Computed values

GGA-PBEsol gives a (21-30) slab of La2In (#194) a work function of 3.19 eV.
r²SCAN gives a (10-3) slab of Sc6AsS3 (#11) a work function of 3.18 eV.
r²SCAN gives the (201) surface of orthorhombic TiNiSi (Pnma) (no spin) a work function of 4.18 eV.
r²SCAN gives a (001) slab of Y2Al2Ge3 (#12) a work function of 4.53 eV.
r2SCAN+rVV10 predicts that a (101) slab of BaInAs (#62) has a work function of 2.62 eV.
r²SCAN predicts that a (111) slab of pyrite-type NiAs2 (#205) (nonmagnetic calculation) has a work function of 4.85 eV.
r²SCAN gives a (201) slab of LaTh3N4 (#65) a work function of 2.14 eV.
r2SCAN+rVV10 predicts that a (100) slab of CaCuAl4 (#63) has a work function of 4.04 eV.
r²SCAN gives the (001) surface of MnGaSn (I4/mmm) a work function of 4.66 eV.
r²SCAN predicts that a (021) slab of Mg5Cd6 (#65) has a work function of 3.69 eV.
GGA-PBEsol gives a (10-13) slab of CaAuP (#194) a work function of 2.84 eV.
r2SCAN+rVV10 gives a (201) slab of maslovite (BiPtTe) a work function of 4.68 eV.
r2SCAN+rVV10 gives a (101) slab of NaSn3Se4 (#139) a work function of 4.33 eV.
r²SCAN gives a (10-11) slab of sudburyite (PdSb) (#194) a work function of 4.71 eV.
r²SCAN predicts that a (10-10) slab of Fe7C3 (#186) has a work function of 4.07 eV.
r²SCAN gives a (100) slab of Mg6Au (#63) a work function of 3.46 eV.
r²SCAN gives a (11-22) slab of MoCo3 (#187) a work function of 4.17 eV.
r²SCAN predicts that a (100) slab of Pr12Ni6Ge (#204) (nonmagnetic calculation) has a work function of 2.92 eV.
r²SCAN predicts that a (11-20) slab of CaCu5-type SrCu5 has a work function of 3.65 eV.
r²SCAN predicts that the (11-21) surface of Ti4Al3 (P6/mmm) has a work function of 4.13 eV.
r²SCAN gives a (10-13) slab of HoHfB4 (#191) a work function of 3.18 eV.
r²SCAN gives the (401) surface of Y2B4C (Pbam) a work function of 2.90 eV.
r²SCAN predicts that a (10-12) slab of Nb3AlC2 (#194) has a work function of 3.54 eV.
r²SCAN predicts that the (112) surface of BaCdGa3 (I-4m2) has a work function of 3.57 eV.